Computed values

crystal	space group	case	theory	result
silicon-I	-	interstitial titanium, charge +2, spin 1, about C3v symmetry, nucleus: Si with 4 Si at 2.35 to 2.36 Å, 5.95 Å from the atom with the most spin, mean of 3 alike	HSE06	∫(ρ↑ − ρ↓) dV over the atom's Voronoi cell 0.003 electrons; s-projected spin magnetization within the atom's PAW sphere 0.001 electrons; p-orbital spin population in the atom's PAW sphere 0.001 electrons
4H-SiC	P63mc	Ge on Si's site next to a vacancy of C, 4H polytype, charge +1, spin 1/2, on the hexagonal site of Si and the quasi-cubic site of C, about Cs symmetry, nucleus: Si with 4 C at 1.87 to 1.88 Å, 3.07 Å from the atom with the most spin	DD-PBE0 on HSE06 geometries	∫(ρ↑ − ρ↓) dV over the atom's Voronoi cell 0.007 electrons